## Pb5CdSe6 in C2/m, (010) slab, 19.1 Å film
DFT (LDA) results
conduction band minimum below the vacuum level: 4.14 eV

## cubic Mg2Ge, Co_Mg center, 1 in 32
PET-OMat-S (machine-learned potential) results
substitution energy: 1.49 eV

## HfNi8 in I4/mmm
DFT-HSE06 results
calculated VBM–CBM gap: 0.00 eV

## ThFe2Si2 in I4/mmm, (100) slab, 4.0 Å film
DFT-PBEsol results
vacuum work function: 4.24 eV

## LaPdGa in P-62m, (10-10) slab, 12.4 Å film
DFT-PBEsol results
vacuum work function: 2.58 eV

## MgSiO3 in Imm2, neutral Mg_Si center (site 1 of 2), 30-atom cell
DFT (LDA) results
remark: doubtful: the moment doesn't fit the electron count, so bands are partly filled on this k-mesh
net magnetic moment of the simulation cell (spin only): 1.148 Bohr magnetons
largest local magnetic moment (spin contribution): 0.197 Bohr magnetons

## TaWCo4 in P63mc, (10-10) surface, 4.0 Å film
DFT-HSE06 results
D(E) averaged from about 0.2 eV below to about 0.2 eV above E_F: 0.259 states/eV per atom
spin polarization near the Fermi level: -28.98 %
largest local magnetic moment (spin contribution): 2.115 Bohr magnetons

## Sr2Zn3InAl4 in P-4m2, neutral In_Al center (site 2 of 3), 30-atom cell
DFT-r2SCAN results
D(E) averaged from about 0.4 eV below to about 0.4 eV above E_F: 0.303 states/eV per atom

## CaAu2Ge2 in I4/mmm, As_Ge center, 1 in 10
PET-OMAD-S (machine-learned potential) results
substitution energy: 0.13 eV

## TiOBr in Pmmn, Cl substituting for Br, 1 in 8
HSE06+D3(BJ) results
remark: doubtful: the cells may differ in a second way, such as a distortion that only some of them made, so their differences needn't come from the stated change
substitution energy: -0.74 eV

## Sc4Cu2ZnAl in R-3m
HSE12 results
D(E) averaged from about 0.4 eV below to about 0.4 eV above E_F: 0.466 states/eV per atom

## TiNi2Si2 in P4/nmm
DFT-r2SCAN results
D(E) averaged from about 0.2 eV below to about 0.2 eV above E_F: 0.510 states/eV per atom

## BaTa2O6 in P-31m, Ru_Ta center, 16.7% Ru
DFT-PBEsol results
net magnetic moment of the simulation cell (spin only): 3.001 Bohr magnetons
largest local magnetic moment (spin contribution): 1.974 Bohr magnetons

## CuMnNiGeO6 in R3
PET-OMat-S (machine-learned potential) results
remark: not the ground state
E_mix (ref. CuNi2GeO6 and CuMn2GeO6, both R3): -59.59 meV/atom

## Cs2AgCuCl6 in I4/mmm
SevenNet-l3i5 (machine-learned potential) results
polycrystalline shear modulus in the Voigt-Reuss-Hill approximation: 6.42 GPa
E_VRH: 16.74 GPa
single-crystal elastic constant C11: 29.97 GPa
single-crystal elastic constant C12: 11.77 GPa
single-crystal elastic constant C13: 6.59 GPa
single-crystal elastic constant C33: 21.82 GPa

## Y2Pt4InAl in P-3m1, (10-10) surface, 3.8 Å film
DFT-r2SCAN results
vacuum work function: 3.61 eV

## RhAuCuZn in F-43m
DFT-PBEsol results
incompressibility: 188 GPa

## SrMgIn2Al in I-4m2
N12 results
D(E) averaged from about 0.4 eV below to about 0.4 eV above E_F: 0.316 states/eV per atom

## LaPdMnGe2 in I-4m2, neutral Pd_La center, 25-atom cell
BEEF-vdW results
D(E) averaged from about 0.4 eV below to about 0.4 eV above E_F: 0.564 states/eV per atom
spin polarization near the Fermi level: 3.20 %
net magnetic moment of the simulation cell (spin only): 18.15 Bohr magnetons
largest local magnetic moment (spin contribution): 3.553 Bohr magnetons

## Cu2In in Cmcm, neutral O interstitial, 36-atom cell
DFT (LDA) results
D(E) averaged from about 0.4 eV below to about 0.4 eV above E_F: 0.279 states/eV per atom

## Ti5MoCo4 in P4/mmm, neutral V_Ti center (site 1 of 3), 40-atom cell
BEEF-vdW results
D(E) averaged from about 0.4 eV below to about 0.4 eV above E_F: 1.035 states/eV per atom

## Na2PtS2 in Immm
DFT-r2SCAN results
hole effective mass (harmonic mean over directions): 1.130 mₑ

## MgZrPtAg in F-43m, (110) slab, 7.0 Å film
HSE12s results
calculated VBM–CBM gap: 0.00 eV

## HfZr2SnO8 in P-42m
Hartree-Fock results
cell volume per atom: 11.2 Å³/atom